Computed values

According to harmonic transition-state theory on rev-vdW-DF2, the reaction CH3OH* → CH3* + OH* on Ir(211) precovered with 1.6 (MeCp) per nm² (1.82 nm² cell) (remark: this method missed its lab check on clean surfaces' barriers; a lower path, on which other bonds change too, may exist) has a log10(kf/s⁻¹) at 200 °C of -1.8, a log10(kf/s⁻¹) at 300 °C of 0.8, a log10(kf/s⁻¹) at 400 °C of 2.6, a common logarithm of the rate constant of the back reaction in s⁻¹ per site, at 300 °C and unit coverages of -9.9 and a log10 γ (reaction probability per gas-phase collision with the surface, no blocking by the layer, 300 °C) of -9.1.
At the harmonic transition-state theory on rev-vdW-DF2 level, the surface reaction RuOF₄_ads → RuOF₃_ads + F_ads on Ru(0001) with 5.9 × 10¹⁴ cm⁻² of preadsorbed CH₃ (1.02 nm² cell) (remark: this method missed its lab check on clean surfaces' barriers; the saddle has no imaginary mode on a rigid slab; may be too fast, as any rise to the separated fragments isn't counted) shows a log10(kf/s⁻¹) at 200 °C of 9.1, a log10(kf/s⁻¹) at 300 °C of 9.9 and a log10(kf/s⁻¹) at 400 °C of 10.4.
At the harmonic transition-state theory on rev-vdW-DF2 level, the surface reaction Si₃H₈* → SiH₃SiH₂SiH₂* + H* over NiSi(111) (Ni/Si termination) at an iPr-amd coverage of 1.3 per nm² (1.54 nm² cell, iPr-amd: N,N'-diisopropylacetamidinate) (remark: this method missed its lab check on clean surfaces' barriers; an adsorbed state may be short-lived; only a state on top of the layer, and a chemisorbed one may have been missed; it may split as it lands; getting through the layer probably has a higher barrier) shows a log10(kf/s⁻¹) at 200 °C of 11.6, a log10(kf/s⁻¹) at 300 °C of 11.6 and a log10(kf/s⁻¹) at 400 °C of 11.6.
At the harmonic transition-state theory on r2SCAN+rVV10//rev-vdW-DF2 level, the reaction Al(CH3)* → Al* + CH3* on Al/Ni-terminated NiAl(110) precovered with 5.3 Al(CH3) per nm² (0.94 nm² cell) (remark: the same calculation in rev-vdW-DF2 missed its lab check on clean surfaces' barriers) shows a log10(kf/s⁻¹) at 200 °C of -10.1, a log10(kf/s⁻¹) at 300 °C of -6.2, a log10(kf/s⁻¹) at 400 °C of -3.4 and a common logarithm of the rate constant of the back reaction in s⁻¹ per site, at 300 °C and unit coverages of 7.9.
At the harmonic transition-state theory on r2SCAN+rVV10//rev-vdW-DF2 level, the surface reaction CHNH₂_ads → CHNH_ads + H_ads on RuAl(110), Al/Ru termination (remark: the same calculation in rev-vdW-DF2 missed its lab check on barriers; the slab's lower magnetic state isn't used) shows a log10(kf/s⁻¹) at 200 °C of 4.9, a log10(kf/s⁻¹) at 300 °C of 6.4, a log10(kf/s⁻¹) at 400 °C of 7.4 and a common logarithm of the rate constant of the back reaction in s⁻¹ per site, at 300 °C and unit coverages of -1.8.
At the harmonic transition-state theory on RPBE//rev-vdW-DF2 level, the reaction cyclo[CH₂CHCHCH₂CHCHCHCH]* → cyclo[CCH₂CHCHCHCHCH₂CH]* + H* on Al/Cu-terminated θ-CuAl₂(101) (remark: the surface itself rearranges; the reactant is unbound in this method, so this means little) shows a log10(kf/s⁻¹) at 200 °C of 0.7, a log10(kf/s⁻¹) at 300 °C of 2.8 and a log10(kf/s⁻¹) at 400 °C of 4.3.
At the harmonic transition-state theory on rev-vdW-DF2 level, the reaction Si2H6* → 2 SiH3* on Si-terminated C54-TiSi2(111) precovered with 3.9 (Cp) per nm² (1.82 nm² cell) (remark: this method missed its lab check on clean surfaces' barriers; the layer has a lower arrangement that the search missed) shows a log10(kf/s⁻¹) at 200 °C of -2.3, a log10(kf/s⁻¹) at 300 °C of -0.2, a log10(kf/s⁻¹) at 400 °C of 1.4 and a log10 γ (reaction probability per gas-phase collision with the surface, no blocking by the layer, 300 °C) of -12.9.
According to harmonic transition-state theory on RPBE//rev-vdW-DF2, the surface reaction Mo(N(CH₃)₂)4(ads) → Mo(CH₃NCH₂)(N(CH₃)₂)3(ads) + H(ads) on Mo(110) at a preadsorbed Zn coverage of 14.3 nm⁻² (1.75 nm² cell) (remark: the barrier may be too high, as the path starts above the reactants' lowest state; may be too fast, as any rise to the separated fragments isn't counted) has a log10(kf/s⁻¹) at 200 °C of -22.4, a log10(kf/s⁻¹) at 300 °C of -16.8, a log10(kf/s⁻¹) at 400 °C of -12.8 and a reactive sticking coefficient at 300 °C (log10) of -34.0.
At the harmonic transition-state theory on RPBE//rev-vdW-DF2 level, the reaction Rh(Cp)* → Rh(cyclo[CCHCHCHCH])* + H* on Si-terminated MnP-type RhSi(011) (axes b < a < c) precovered with 15.2 Si per nm² (1.58 nm² cell) (remark: the surface itself rearranges) shows a log10(kf/s⁻¹) at 200 °C of -4.5, a log10(kf/s⁻¹) at 300 °C of -1.5 and a log10(kf/s⁻¹) at 400 °C of 0.6.
According to harmonic transition-state theory on r2SCAN+rVV10//rev-vdW-DF2, the surface reaction CH₃CHCH₂_ads → CH₃CCH₂_ads + H_ads on HfN(100), Hf/N termination (remark: the same calculation in rev-vdW-DF2 missed its lab check on barriers) has a log10(kf/s⁻¹) at 200 °C of 3.7, a log10(kf/s⁻¹) at 300 °C of 5.4, a log10(kf/s⁻¹) at 400 °C of 6.6, a common logarithm of the rate constant of the back reaction in s⁻¹ per site, at 300 °C and unit coverages of 5.3 and a reactive sticking coefficient at 300 °C (log10) of -0.1.
According to harmonic transition-state theory on RPBE//rev-vdW-DF2, the dissociation of adsorbed CH₂CHCH₂ into adsorbed CH₂CHCH and H on Al(CH₃)-precovered Al/Rh-terminated RhAl(110) (4.0 Al(CH₃)/nm²) (1.01 nm² cell) has a log10(kf/s⁻¹) at 200 °C of 1.5, a log10(kf/s⁻¹) at 300 °C of 3.5, a log10(kf/s⁻¹) at 400 °C of 4.9 and a common logarithm of the rate constant of the back reaction in s⁻¹ per site, at 300 °C and unit coverages of 8.6.
At the harmonic transition-state theory on optB88-vdW//rev-vdW-DF2 level, the decomposition of SiHCl₃* to SiCl₃* + H* over Co/Si-terminated CoSi(100) in the presence of preadsorbed atomic chlorine (8.5 atoms/nm²) (1.17 nm² cell) (remark: the same calculation in rev-vdW-DF2 missed its lab check on clean surfaces' barriers; the surface itself rearranges; the layer rearranges into a higher form than its reference, and a lower one may exist; may be too fast, as any rise to the separated fragments isn't counted) shows a log10(kf/s⁻¹) at 200 °C of -13.9, a log10(kf/s⁻¹) at 300 °C of -9.4 and a log10(kf/s⁻¹) at 400 °C of -6.3.
According to harmonic transition-state theory on RPBE//rev-vdW-DF2, the dissociation of adsorbed Al(CH₃)₂Cl into adsorbed Al(CH₃)₂ and Cl on PF₃-precovered Al/Ir-terminated IrAl(110) (2.9 PF₃/nm²) (1.02 nm² cell) (remark: a bond is so stretched that an adsorbate may be little more than its pieces; it may split as it lands; no saddle was found on the path; may be too fast, as any rise to the separated fragments isn't counted) has a log10(kf/s⁻¹) at 200 °C of 9.9, a log10(kf/s⁻¹) at 300 °C of 10.6 and a log10(kf/s⁻¹) at 400 °C of 11.1.
At the harmonic transition-state theory on RPBE//rev-vdW-DF2 level, RhF₆* + Al* → RhF₅* + AlF* on Rh(111) (11.9 Al/nm² precoverage) (1.01 nm² cell) (remark: it may split as it lands; the surface itself rearranges; the layer rearranges into a higher form than its reference, and a lower one may exist; the search may have missed a lower arrangement of the layer; the saddle is mainly another motion than the bond's breaking; may be too fast, as any rise to the separated fragments isn't counted; further bonds break past the saddle) shows a 200 °C forward rate constant per site at unit coverages, log10(k/s⁻¹) of 9.3, a 300 °C forward rate constant per site at unit coverages, log10(k/s⁻¹) of 9.8 and a 400 °C forward rate constant per site at unit coverages, log10(k/s⁻¹) of 10.2.
At the harmonic transition-state theory on RPBE//rev-vdW-DF2 level, the reaction Ta((CH3)3CN)(N(CH3)2)3* → Ta(CH3C(CH2)(CH3)N)(N(CH3)2)3* + H* on N-terminated ε-TaN(10-11) shows a log10(kf/s⁻¹) at 200 °C of 7.2, a log10(kf/s⁻¹) at 300 °C of 8.1, a log10(kf/s⁻¹) at 400 °C of 8.8, a common logarithm of the rate constant of the back reaction in s⁻¹ per site, at 300 °C and unit coverages of 2.5 and a reactive sticking coefficient at 300 °C (log10) of -6.4.
At the harmonic transition-state theory on rev-vdW-DF2 level, SiFI(ads) → SiF(ads) + I(ads) on HfSi(210) (Si termination, b < c < a setting) (remark: this method missed its lab check on barriers) shows a log10(kf/s⁻¹) at 200 °C of 9.0, a log10(kf/s⁻¹) at 300 °C of 9.7, a log10(kf/s⁻¹) at 400 °C of 10.2 and a common logarithm of the rate constant of the back reaction in s⁻¹ per site, at 300 °C and unit coverages of 9.5.
According to harmonic transition-state theory on RPBE//rev-vdW-DF2, the reaction Al(CH3O)* → Al* + CH3O* on Al-terminated D023-ZrAl3(110) (remark: the barrier may be far too high, as the top wasn't joined to the reactant; no saddle, as the path falls straight to the products) has a log10(kf/s⁻¹) at 200 °C of 9.2, a log10(kf/s⁻¹) at 300 °C of 9.8, a log10(kf/s⁻¹) at 400 °C of 10.3 and a common logarithm of the rate constant of the back reaction in s⁻¹ per site, at 300 °C and unit coverages of 5.4.
According to harmonic transition-state theory on r2SCAN+rVV10//rev-vdW-DF2, the reaction CHCHCHC* → CCHCHC* + H* on Si-terminated hexagonal MoSi2(10-11) (remark: the same calculation in rev-vdW-DF2 missed its lab check on barriers; the surface itself rearranges; a much lower path may exist) has a log10(kf/s⁻¹) at 200 °C of 4.0, a log10(kf/s⁻¹) at 300 °C of 5.7, a log10(kf/s⁻¹) at 400 °C of 6.9 and a common logarithm of the rate constant of the back reaction in s⁻¹ per site, at 300 °C and unit coverages of 5.8.
According to harmonic transition-state theory on rev-vdW-DF2, the dissociation of adsorbed AlH₂Br into adsorbed AlH₂ and Br on W(110) (remark: this method missed its lab check on barriers) has a log10(kf/s⁻¹) at 200 °C of 8.9, a log10(kf/s⁻¹) at 300 °C of 9.6, a log10(kf/s⁻¹) at 400 °C of 10.1, a common logarithm of the rate constant of the back reaction in s⁻¹ per site, at 300 °C and unit coverages of 7.9 and a reactive sticking coefficient at 300 °C (log10) of 0.0.
At the harmonic transition-state theory on rev-vdW-DF2 level, AlH₂(N(CH₃)₂)(a) → AlH(N(CH₃)₂)(a) + H(a) on Ni₂Al₃ (101̄1) with Al termination (remark: this method missed its lab check on barriers) shows a log10(kf/s⁻¹) at 200 °C of 8.0, a log10(kf/s⁻¹) at 300 °C of 8.9, a log10(kf/s⁻¹) at 400 °C of 9.6, a common logarithm of the rate constant of the back reaction in s⁻¹ per site, at 300 °C and unit coverages of 9.3 and a reactive sticking coefficient at 300 °C (log10) of 0.0.
At the harmonic transition-state theory on rev-vdW-DF2 level, the reaction AlCpI2* → AlI2* + (Cp)* on Al/Cu-terminated η2-CuAl(001) (axes b < c < a) (remark: this method missed its lab check on barriers; an adsorbate's ring lies on the surface, and has nearly left its metal) shows a log10(kf/s⁻¹) at 200 °C of 3.0, a log10(kf/s⁻¹) at 300 °C of 4.8 and a log10(kf/s⁻¹) at 400 °C of 6.0.
At the harmonic transition-state theory on rev-vdW-DF2 level, SiH₃CH₃* → SiH₂CH₃* + H* on CoSi₂(111), Si-terminated, 3.4 acac nm⁻² precoverage (1.49 nm² cell, acac: acetylacetonate) (remark: this method missed its lab check on clean surfaces' barriers; the surface itself rearranges; the layer has a lower arrangement that the search missed) shows a log10(kf/s⁻¹) at 200 °C of 0.9, a log10(kf/s⁻¹) at 300 °C of 2.6 and a log10(kf/s⁻¹) at 400 °C of 3.8.
According to harmonic transition-state theory on r2SCAN+rVV10//rev-vdW-DF2, the reaction Zr(N(CH3)2)3(Cp)* + H* → Zr(N(CH3)2)3* + CpH* on Si-terminated ZrSi2(021) (axes c < a < b) (remark: the same calculation in rev-vdW-DF2 missed its lab check on barriers; a much lower path may exist; only an estimate, as no saddle converged) has a 200 °C forward rate constant per site at unit coverages, log10(k/s⁻¹) of -6.6, a 300 °C forward rate constant per site at unit coverages, log10(k/s⁻¹) of -2.9, a 400 °C forward rate constant per site at unit coverages, log10(k/s⁻¹) of -0.2 and a common logarithm of the rate constant of the back reaction in s⁻¹ per site, at 300 °C and unit coverages of -7.0.
At the harmonic transition-state theory on RPBE//rev-vdW-DF2 level, the reaction SiH₄* → SiH₃* + H* on Ni-terminated δ-Ni₂Si(100) (axes b < a < c) precovered with 13.4 Si per nm² (1.05 nm² cell) (remark: the surface itself rearranges; the reactant is unbound in this method, so this means little) shows a log10(kf/s⁻¹) at 200 °C of 4.8, a log10(kf/s⁻¹) at 300 °C of 6.0 and a log10(kf/s⁻¹) at 400 °C of 6.8.
At the harmonic transition-state theory on optB88-vdW//rev-vdW-DF2 level, the dissociation of adsorbed Si₂Cl₆ into adsorbed SiCl₂SiCl₃ and adsorbed Cl on the Si-terminated (011) surface of PtSi (b < a < c setting) precovered with 17.7 Pt per nm² (1.58 nm² cell) (remark: the same calculation in rev-vdW-DF2 missed its lab check on clean surfaces' barriers; may be too fast, as any rise to the separated fragments isn't counted) shows a log10(kf/s⁻¹) at 200 °C of 10.4, a log10(kf/s⁻¹) at 300 °C of 10.7, a log10(kf/s⁻¹) at 400 °C of 10.9 and a reactive sticking coefficient at 300 °C (log10) of 0.0.
At the harmonic transition-state theory on optB88-vdW//rev-vdW-DF2 level, the reaction CCHCHCHCO* → CHCHCHC* + CO* on Pt(111) (remark: the same calculation in rev-vdW-DF2 missed its lab check on barriers) shows a log10(kf/s⁻¹) at 200 °C of 9.8, a log10(kf/s⁻¹) at 300 °C of 10.6, a log10(kf/s⁻¹) at 400 °C of 11.1 and a common logarithm of the rate constant of the back reaction in s⁻¹ per site, at 300 °C and unit coverages of 4.8.